Calculated properties

crystal, space group, case, method, remark, result
(100) MgZnSe2 surface, Pna2_1, 10.6 Å thick film, DFT-r2SCAN, -, ionization energy 6.20 eV
LaZnRhGe2, I-4m2, "neutral Rh-site vacancy, 25-atom supercell, referenced to the pure elements", SG4, doubtful: it includes the strain energy of another functional's geometry, defect formation energy 1.45 eV
Pt2CoCu4, C2/m, -, DFT-r2SCAN, -, volume 12.8 Å³/atom
MoMn2Al, -, "slab cut parallel to the (110) plane, thickness ≈ 8 Å, In substituted for the outermost Al", DFT-r2SCAN, doubtful, work function 4.50 eV
Zr2SnS6, P-3m1, "neutral Sn interstitial, 36-atom cell, from the pure elements", PET-OMat-S+D3(BJ) (machine-learned potential), -, defect formation energy 0.55 eV
(010) Sc3GaAlN5 surface, Imm2, 8.8 Å thick film, SevenNet-l3i5 (machine-learned potential), -, surface energy 0.90 J/m2
La2Ni4AgP3, P-4m2, "neutral Ag-on-Ni antisite (site 3 of 3), 30-atom supercell, referenced to the pure elements", DFT-PBEsol, -, defect formation energy 1.18 eV
Ga2AlN2P, P6_3mc, -, DFT-PBEsol, -, elastic constant C33 279.2 GPa; elastic constant C44 61.59 GPa; Poisson's ratio (Hill average) 0.278; Vickers hardness (empirical estimate) 10.67 GPa
(110) rocksalt gadolinium phosphide surface, -, 10.0 Å thick film, DFT (LDA), -, work function 3.80 eV
(010) InCu3O2 surface, Cmce, 11.0 Å thick film, GAM, -, ionization energy 4.74 eV
Mn2ZrGe2, -, "slab cut parallel to the (100) plane, film thickness ~8 Å, plane indexed on the ordered lattice, Ni replacing the outermost Mn atoms", DFT-r2SCAN, -, density of states within about 0.2 eV of the Fermi level 0.647 states/eV per atom; spin polarisation near the Fermi level -12.97 %; largest spin moment on one atom 3.467 μB
Hf2WAlGa2, C2/m, -, DFT-HSE06, -, calculated band gap 0.00 eV